First-principles data

formula & space group & system & functional & remark & result \\
\hline
ordered Hf$_{0.5}$Zr$_{0.5}$O$_{2}$ & Pc & N$_{O}$, Hf2Zr2-coordinated O site (⟨d⟩ 2.19 Å), then after e⁻ capture a Hf2Zr2-coordinated O site (⟨d⟩ 2.19 Å), net magnetization 0 μB at charge +5, 1 μB at charge +4, charge +4 in a metastable form & DD-r²SCAN & it has rearranged away from the named sites; one charge is never the lowest (negative U); an unsure charge correction; a lower structure may be missing; the host also self-traps holes; such values missed their lab check & vertical optical emission energy, defect to valence band, charge +4 before capture 2.82 eV; Franck-Condon photoionization energy for hole release from charge +5 5.51 eV \\
the gas-phase protolysis HfCl4 + CH3C(O)OH → Hf(CH3C(O)O)Cl3 + HCl & - & - & ωB97X-D3(BJ) & - & newly formed Hf–O bond distance in product 1 2.14 Å; Mayer bond index for the Hf-O bond formed in the first product 1.16; charge on Hf in the first product from Hirshfeld population analysis 0.69 e; H-Cl distance (new bond, second product) 1.28 Å; H–Cl Mayer bond order in the second product (new bond) 0.99 \\
C & Fd$\bar{3}$m & (v$_{C}$ + v$_{C}$) complex, μ$_{tot}$(q = +1) = 1 μB, μ$_{tot}$(q = 0) = 2 μB & r²SCAN & the spin is unsure; a real capture probably passes through an excited state; such barriers missed their lab check, and real ones can be far lower & activation barrier for capture of a hole at charge 0, Marcus model 0.61 eV \\
F-terminated amorphous HfO$_{2}$ (6.7 F nm⁻²) & - & Cl atom (bonded to H, and to Hf of the surface; donating an H bond to F) of intact adsorbed HCl, areal coverage of 0.84 per square nanometer & r²SCAN ΔSCF on r²SCAN+rVV10 geometries & not checked against measurements; one small patch, and a learned potential made the glass; the surface is metastable, as it has a lower form; at best metastable, as a reacted form is lower & chemical shift ΔE$_{b}$ of the chlorine 2p3/2 binding energy relative to chlorine bonded to hydrogen in HCl vapour -0.43 eV; initial-state contribution to the Cl 2p3/2 core-level shift relative to Cl bonded to H in gas-phase HCl 1.23 eV; core-hole screening part of the Cl 2p3/2 CLS relative to Cl bonded to H in an isolated HCl molecule -1.66 eV \\
rhombohedral LaAlO$_{3}$ & R$\bar{3}$c & Sr$_{La}$, most favourable atomic arrangement for each defect charge & HSE06 & rough, as the host's stress is far from linear; not checked against measurements & pressure derivative of the (0/-1) level position above the valence-band maximum -2 meV/GPa; pressure coefficient of E$_{C}$ − ε(0/-1) -7 meV/GPa \\
gaseous ClF & - & name: chlorine monofluoride & G0W0@ωB97X-D3(BJ)//ωB97X-D3(BJ) & - & negative of the energy of occupied level 1 relative to vacuum, counted from the highest, degenerate levels grouped 12.7 eV; negative of the energy of occupied level 2 relative to vacuum, counted from the highest, degenerate levels grouped 17.4 eV; negative of the energy of occupied level 3 relative to vacuum, counted from the highest, degenerate levels grouped 18.5 eV \\
clean GaN(10$\bar{1}$0) surface & - & ordered monolayer of the amine C10H6F17N (R-NH2 → RNH2*, R = 1H,1H,2H,2H-perfluorodecyl) & rev-vdW-DF2 & not checked against measurements; a small difference, which magnifies errors; at one density or more, protons moved, so the layer isn't quite the equation's product & differential reaction energy per molecule from 2.03 to 2.43 molecules/nm² (negative = favorable) -2.7 eV; differential reaction energy per molecule from 2.43 to 3.04 molecules/nm² (negative = favorable) -2.6 eV \\
bare monoclinic ZrO2(-111) & - & surface Zr atom (bonded to 6 O, and to O of the adsorbate; 1.4 Å below the adsorbate-free surface's top heavy atom; one of 2 alike) beside reacted CF3COOH (split into C2F3O2 (on Zr) and H (on O)), coverage 0.75 per nm² & PBEsol ΔSCF on r²SCAN+rVV10 geometries & its lab check passed, but had no case like this; other products may be lower; less sure for a transition metal in a compound & zirconium 3d5/2 core-electron binding energy shift (ΔCEBE) from the same level in the substrate 0.00 eV \\
amorphous In-Ga-Zn-O (In:Ga:Zn = 1:2:1) & - & O atom (bonded to 1 In, 1 Ga and 1 Zn; 3.17 Å from the defect) at an O vacancy (charge +2; the missing O was bonded to 2 Ga and 1 Zn; nearest metals Zn at 2.1 Å, Ga at 2.3 Å, Ga at 2.9 Å, Ga at 3.0 Å and Zn at 3.7 Å) & r²SCAN & not checked against measurements; a learned potential made the glass; without the cell's charged background, about 0.2 eV higher per unit of positive charge; with the core hole its sign may differ & O 1s binding energy shift in the initial-state approximation, relative to the O mean in the pristine film 0.33 eV; initial-state contribution to the O 1s binding energy shift, referenced to the same atom with no defect present -0.11 eV \\
O vacancy in the interface region of SiO$_{2}$ on relaxed Si$_{0.25}$Ge$_{0.75}$(001) & - & distance to interface 1 = 3.1 Å, in a-SiO$_{2}$, Si coordination number 2 & TASK & one site in one model; shallow levels aren't counted & charge state stable throughout the band gap of Si$_{0.25}$Ge$_{0.75}$ 0.00 e \\
Ga-Zn-O in the amorphous phase (Ga:Zn at. ratio 1:2) & - & O atom (bonded to 2 Ga and 1 Zn at 1.82 to 1.95 Å), defect-free, melt-quenched sample 3 & HSE06 on r²SCAN geometries & such values missed their lab check; a learned potential made the glass & ¹⁷O quadrupolar coupling constant C_Q 5.06 MHz \\
polar Pca2₁ phase of ZrO$_{2}$ with 3.12 cat.% Ge and 3.12 cat.% Ce & - & no applied stress, one quasirandom Zr$_{30}$GeCeO$_{64}$ supercell, single-domain homogeneous reversal by way of the T phase (P4_2/nmc) & r²SCAN & the same calculation in r2SCAN+rVV10 missed its lab check; real films switch at far lower fields & intrinsic coercive field from the maximum slope of the switching path, forward 6.5 MV/cm; intrinsic coercive field from max. dE/dP along the path, backward switching 6.2 MV/cm \\
interstitial N atom in the vicinity of the SiO$_{2}$/Si$_{3}$N$_{4}$ interface & - & on the amorphous SiO$_{2}$ side of interface 2 at 1.1 Å, 1 N + 1 Si neighbours in the +1 state and 3 Si in the -3 state & HSE06 & one site in one model; the defect moves or rebonds away from this site; this method missed its lab check & isotropic 17O hyperfine parameter at the most spin-polarized atom in charge state -2 -112.4 MHz \\
cubic SrTiO$_{3}$ (Pm-3m) doped with Ta on 3.7% of the Ti sites (6.2×10²⁰ cm⁻³) & - & neutral dopants on a regular lattice, r2SCAN cell of the dopant-free crystal, SOC off & LAK on r²SCAN geometries & not checked against measurements; forms that distort the whole host were lower & doping shift ΔE$_{v}$ of the lowest-energy component of the split VB edge -0.152 eV; VBM spectral weight (lowest split component) 11 %; doping-induced shift of the second-lowest VBM-derived level -0.034 eV; weight of the second-lowest split VBM level in the spectral function 89 % \\
beta-Ga$_{2}$O$_{3}$ & - & (Cl$_{O}$ + N$_{O}$) complex, charge +1, spin 1/2, on the O site with 3 Ga at a mean 1.91 Å and the O site with 3 Ga at a mean 1.87 Å, about C1 symmetry, nucleus: Ga with 3 O at 1.83 to 1.86 Å and 1 N at 1.89 Å, 1.89 Å from the atom with the most spin & PBEsol on HSE06 geometries & the isotropic part lacks core polarization & ⁶⁹Ga isotropic hyperfine coupling -108 MHz; dipolar hyperfine coupling T(⁶⁹Ga) (A∥ = A$_{iso}$ + 2T) 2.70 MHz \\
gaseous RuCpEt(CO)2 & - & name: dicarbonyl(cyclopentadienyl)(ethyl)ruthenium & binary-encounter-Bethe (BEB) theory on G0W0 levels//ωB97X-D3(BJ) & not checked against measurements & total electron impact ionisation cross-section at 10 eV 0.746 Å²; total electron impact ionisation cross-section at 12 eV 2.20 Å²; total electron impact ionisation cross-section at 15 eV 5.07 Å²; total electron impact ionisation cross-section at 20 eV 11.4 Å²; total electron impact ionisation cross-section at 30 eV 20.8 Å²; total electron impact ionisation cross-section at 50 eV 28.6 Å² \\